Relaxed structures from a DFT study of MeOH adsorbed on GaN(10-10), with one F on each top Ga and one H on each top N

They can include metastable forms and reference structures, such as a clean host or a free molecule. Learned potentials proposed many of the starting structures, and made any amorphous part.

A slab (CF12Ga48H16N48O), relaxed in r2SCAN+rVV10 with the first 60 atoms held:
126
Lattice="10.8451 0 0 -4.9375 9.0948 0 0 0 29" pbc="T T F"
F 1.775 0.061 5
F 4.566 1.577 5.001
F 7.358 3.093 5.001
F -0.695 4.609 5
F 2.098 6.124 5
F 4.889 7.641 5
H 8.356 1.256 5.646
H 0.303 2.772 5.646
H 3.095 4.287 5.646
H 5.887 5.803 5.646
H -2.166 7.319 5.646
H 0.626 8.835 5.646
Ga 1.409 0.735 6.594
N 8.537 0.923 6.599
Ga 4.201 2.25 6.594
N 0.484 2.439 6.599
Ga 6.993 3.766 6.594
N 3.276 3.954 6.599
Ga -1.06 5.282 6.594
N 6.068 5.47 6.599
Ga 1.732 6.798 6.594
N -1.985 6.986 6.599
Ga 4.524 8.314 6.594
N 0.807 8.502 6.599
Ga 6.811 0.772 7.478
N 3.098 0.953 7.52
Ga -1.242 2.288 7.478
N 5.89 2.469 7.52
Ga 1.55 3.803 7.478
N -2.163 3.984 7.52
Ga 4.343 5.319 7.478
N 0.629 5.5 7.52
Ga -3.711 6.835 7.478
N 3.421 7.016 7.52
Ga -0.918 8.351 7.478
N -4.632 8.532 7.52
Ga 0 0 9.345
N 7.122 0.199 9.311
Ga 2.792 1.516 9.345
N -0.931 1.714 9.311
Ga 5.585 3.031 9.345
N 1.862 3.23 9.311
Ga -2.469 4.547 9.345
N 4.654 4.746 9.312
Ga 0.324 6.063 9.345
N -3.399 6.262 9.311
Ga 3.116 7.579 9.345
N -0.607 7.777 9.311
Ga 5.423 0 10.237
Ga 8.214 1.516 10.238
Ga 0.162 3.032 10.237
Ga 2.954 4.548 10.237
Ga 5.746 6.063 10.238
Ga -2.307 7.579 10.237
N 1.7 0.198 10.264
N 4.492 1.714 10.264
N 7.284 3.23 10.265
N -0.769 4.745 10.264
N 2.023 6.261 10.264
N 4.816 7.777 10.264
Ga 1.395 0.757 12.097
N 8.517 0.956 12.07
Ga 4.189 2.275 12.096
N 0.466 2.47 12.069
Ga 6.98 3.79 12.095
N 3.259 3.988 12.069
Ga -1.073 5.306 12.095
N 6.051 5.503 12.069
Ga 1.72 6.821 12.095
N -2.002 7.019 12.07
Ga 4.511 8.338 12.096
N 0.791 8.534 12.068
Ga 6.816 0.759 12.99
N 3.097 0.956 13.016
Ga -1.235 2.274 12.987
N 5.889 2.474 13.02
Ga 1.559 3.787 12.988
N -2.164 3.987 13.019
Ga 4.35 5.308 12.986
N 0.628 5.501 13.018
Ga -3.705 6.824 12.986
N 3.419 7.02 13.021
Ga -0.909 8.34 12.985
N 6.208 8.535 13.022
N 7.117 0.196 14.816
N 9.913 1.712 14.814
N 1.867 3.22 14.813
Ga -2.476 4.562 14.849
N 4.657 4.745 14.81
Ga 0.316 6.078 14.847
N 7.447 6.256 14.81
N -0.602 7.774 14.811
Ga 10.832 0.017 14.857
Ga 2.787 1.52 14.854
Ga 5.578 3.05 14.851
Ga 3.103 7.596 14.852
N 1.708 0.159 15.71
Ga 8.223 1.495 15.735
N 4.518 1.687 15.716
Ga 0.176 3.008 15.736
N 7.303 3.201 15.73
Ga 2.966 4.525 15.728
N -0.75 4.713 15.721
Ga 5.756 6.044 15.734
N 2.04 6.226 15.722
Ga -2.298 7.564 15.715
N 4.826 7.745 15.732
Ga 0.487 9.075 15.751
H 1.628 0.463 16.69
H 4.309 1.967 16.679
H 7.122 3.534 16.683
H -0.926 5.038 16.677
H 1.861 6.559 16.675
H 4.649 8.076 16.686
F 8.571 0.837 17.341
F 3.331 3.909 17.348
F 6.136 5.391 17.335
F -1.907 6.884 17.322
F 0.899 8.364 17.327
F 0.52 2.403 17.358
O 3.211 0.391 18.11
H -1.515 8.56 18.289
H 3.354 2.215 19
C 3.639 1.189 19.219
H 4.724 1.125 19.347
H 3.146 0.873 20.141

A slab (CF12Ga48H16N48O), relaxed in r2SCAN+rVV10 with the first 60 atoms held:
126
Lattice="10.8451 0 0 -4.9375 9.0948 0 0 0 29" pbc="T T F"
F 1.775 0.061 5
F 4.566 1.577 5.001
F 7.358 3.093 5.001
F -0.695 4.609 5
F 2.098 6.124 5
F 4.889 7.641 5
H 8.356 1.256 5.646
H 0.303 2.772 5.646
H 3.095 4.287 5.646
H 5.887 5.803 5.646
H -2.166 7.319 5.646
H 0.626 8.835 5.646
Ga 1.409 0.735 6.594
N 8.537 0.923 6.599
Ga 4.201 2.25 6.594
N 0.484 2.439 6.599
Ga 6.993 3.766 6.594
N 3.276 3.954 6.599
Ga -1.06 5.282 6.594
N 6.068 5.47 6.599
Ga 1.732 6.798 6.594
N -1.985 6.986 6.599
Ga 4.524 8.314 6.594
N 0.807 8.502 6.599
Ga 6.811 0.772 7.478
N 3.098 0.953 7.52
Ga -1.242 2.288 7.478
N 5.89 2.469 7.52
Ga 1.55 3.803 7.478
N -2.163 3.984 7.52
Ga 4.343 5.319 7.478
N 0.629 5.5 7.52
Ga -3.711 6.835 7.478
N 3.421 7.016 7.52
Ga -0.918 8.351 7.478
N -4.632 8.532 7.52
Ga 0 0 9.345
N 7.122 0.199 9.311
Ga 2.792 1.516 9.345
N -0.931 1.714 9.311
Ga 5.585 3.031 9.345
N 1.862 3.23 9.311
Ga -2.469 4.547 9.345
N 4.654 4.746 9.312
Ga 0.324 6.063 9.345
N -3.399 6.262 9.311
Ga 3.116 7.579 9.345
N -0.607 7.777 9.311
Ga 5.423 0 10.237
Ga 8.214 1.516 10.238
Ga 0.162 3.032 10.237
Ga 2.954 4.548 10.237
Ga 5.746 6.063 10.238
Ga -2.307 7.579 10.237
N 1.7 0.198 10.264
N 4.492 1.714 10.264
N 7.284 3.23 10.265
N -0.769 4.745 10.264
N 2.023 6.261 10.264
N 4.816 7.777 10.264
Ga 1.397 0.759 12.096
N 8.518 0.955 12.07
Ga 4.187 2.274 12.096
N 0.467 2.472 12.07
Ga 6.98 3.79 12.096
N 3.258 3.988 12.07
Ga -1.072 5.305 12.095
N 6.049 5.502 12.069
Ga 1.719 6.822 12.096
N -2.001 7.019 12.068
Ga 4.51 8.336 12.096
N 0.789 8.535 12.07
Ga 6.818 0.758 12.988
N 3.097 0.959 13.024
Ga -1.233 2.272 12.988
N 5.888 2.471 13.021
Ga 1.558 3.79 12.988
N -2.163 3.985 13.018
Ga 4.348 5.308 12.988
N 0.627 5.503 13.021
Ga -3.704 6.824 12.98
N 3.416 7.02 13.023
Ga -0.912 8.339 12.988
N -4.633 8.536 13.012
Ga -0.004 0.007 14.85
N 7.121 0.197 14.816
N -0.926 1.707 14.814
N 1.864 3.23 14.816
Ga -2.476 4.562 14.846
N 4.656 4.741 14.814
N -3.395 6.255 14.801
N -0.606 7.773 14.814
Ga 2.782 1.533 14.859
Ga 5.576 3.046 14.851
Ga 0.314 6.078 14.851
Ga 3.105 7.597 14.859
N 1.723 0.167 15.711
Ga 8.227 1.495 15.735
N 4.511 1.685 15.734
Ga 0.172 3.01 15.734
N 7.302 3.201 15.724
Ga 2.965 4.529 15.736
N -0.754 4.714 15.724
Ga 5.759 6.05 15.719
N 2.037 6.23 15.733
Ga -2.303 7.559 15.726
N 4.827 7.741 15.707
Ga 0.494 9.075 15.737
H 1.506 0.399 16.689
H 4.331 2.017 16.687
H 7.128 3.527 16.68
H -0.934 5.041 16.679
H 1.857 6.562 16.686
H 4.76 8.045 16.688
F 3.345 3.877 17.339
F 6.158 5.423 17.337
F -1.973 6.871 17.331
F 0.838 8.403 17.339
F 8.553 0.891 17.364
F 0.51 2.403 17.361
O 6.321 8.246 18.13
H 6.722 7.395 18.349
H -0.367 0.781 19.058
C 5.99 8.931 19.347
H 0.98 0.025 19.941
H 5.274 8.352 19.935
